Simulation summary

orthorhombic rhenium phosphide Re₂P [Pnma] by DFT-r2SCAN → field gradient Vzz (P) -4.41 ×10²¹ V/m², field gradient's asymmetry (P) 0.74
monoclinic Y-Pt-Bi compound Y₄PtBi [P2₁/m] by DFT-r2SCAN → mean Bader charge (Y) 1.25 e, mean Bader charge (Pt) -3.04 e, mean Bader charge (Bi) -1.97 e
Ni3Pt3Al2 [Pmmm] by DFT-r2SCAN → width of hyperbolic range 0.00 eV, mean interband ε2 from 800 to 2500 nm 38
LaPd2Sb [R-3m], 121Sb Mössbauer spectrum by DFT-r2SCAN → isomer shift against InSb (Sb) 2.23 mm/s, quadrupole coupling (Sb) 4.57 mm/s, field gradient Vzz (Sb) -10.4 ×10²¹ V/m², field gradient's asymmetry (Sb) 0.00
monoclinic Sr-Ca-Sn compound Sr₂CaSn₆ [C2/m] by DFT-r2SCAN → interband ε2 (0.5 eV) 34, interband ε2 (0.75 eV) 33, interband ε2 (1 eV) 31, interband ε2 (1.25 eV) 35, interband ε2 (1.5 eV) 31, interband ε2 (2 eV) 25
cubic Cu₆FeGeS₈ [F4̄3m] by DFT-r2SCAN → states at the Fermi level 0.48 per eV per atom
tetragonal Y-Pd-Ga compound YPd₃Ga₄ [P4/mmm] by DFT-r2SCAN → bulk modulus 112 GPa
La3YP4 [P2/c] by r2SCAN+rVV10 → resistivity times mean free path along worst axis 624 ×10⁻¹⁶ Ω m²
rhombohedral LaHCl₂ [R3m] by r2SCAN+rVV10 → mean electron mass 4.80 electron masses
orthorhombic barium magnesium manganese telluride BaMgMnTe₃ [Cmcm] by r2SCAN+rVV10 shifted to the HSE06 gap → theoretical onset above band gap 0.42 eV, onset of direct absorption at 10 per μm 2.96 eV, direct absorption at 589 nm 0.00 per μm, efficiency of an ideal solar cell 0.5 μm thick by direct absorption 12.4 %
Co2VSi [P4/mmm] by DFT-r2SCAN → states at the Fermi level 0.45 per eV per atom
Cr2(PO4)(P2O7) [C2/c] by r2SCAN+U → electrons per atom (filled shells, Cr 3d) 4.0, band centre from the valence band top (filled shells, Cr 3d) -2.94 eV, electrons per atom (filled shells, P 3p) 1.1, band centre from the valence band top (filled shells, P 3p) -6.05 eV, electrons per atom (filled shells, O 2p) 5.0, band centre from the valence band top (filled shells, O 2p) -3.79 eV
tetragonal La-Mg-In compound LaMgIn₅ [P4/mmm] by DFT-r2SCAN → states at the Fermi level 0.36 per eV per atom
orthorhombic YMn₂AsN [Cmcm] by DFT-r2SCAN → largest spin moment within a sphere 2.89 μB, best other order less best altermagnet -128 meV per magnetic atom
orthorhombic Nb-Cr-Mn compound NbCrMn [Imma] by DFT-r2SCAN → energy of formation 0.07 eV per atom
trigonal rubidium scandium double tungstate (RbScW₂O₈) [P3̄m1] by DFT-r2SCAN → mean Bader charge (Rb) 0.90 e, mean Bader charge (Sc) 2.21 e, mean Bader charge (W) 2.96 e, mean Bader charge (O) -1.13 e
monoclinic cesium lanthanum dysprosium sulfide Cs₃La₂DyS₆ [C2/m] by r2SCAN+rVV10 → volume 31.0 Å³ per atom
orthorhombic CrAm₂SbO₇ [Imma] by r2SCAN+U → sizes of spin moments (with spin-orbit coupling, Cr) 2.49 μB, sizes of spin moments (with spin-orbit coupling, Am) 5.15 μB, net spin moment (with spin-orbit coupling) 8.70 μB per formula unit
orthorhombic Y(TeO₃)Cl [Pnma] by DFT-r2SCAN → energy above hull 0.0 meV/atom, cohesive energy 5.04 eV/atom, density 4.24 g/cm³, formation energy with spin-orbit coupling -2.333 eV/atom
orthorhombic La-Ni-Rh compound LaNiRh [Imma] by DFT-r2SCAN → interband ε2 (3 eV) 22, interband ε2 (5 eV) 9.1
wurtzite aluminum monophosphide by DFT-r2SCAN → electrons per atom (filled shells, Al 3p) 1.7, electrons per atom (filled shells, P 3p) 4.0, band centre from the valence band top (filled shells, P 3p) -2.53 eV
monoclinic Sr₂RhTeO₆ [C2/m] by DFT-r2SCAN → bulk modulus 123 GPa
Ba3YMnS6 [R-3c] by r2SCAN+rVV10 → resistivity times mean free path along worst axis 90.6 ×10⁻¹⁶ Ω m², spin polarisation of current 100 %
Y2MnIr4P3 [P-4m2] by DFT-r2SCAN → states at the Fermi level 0.37 per eV per atom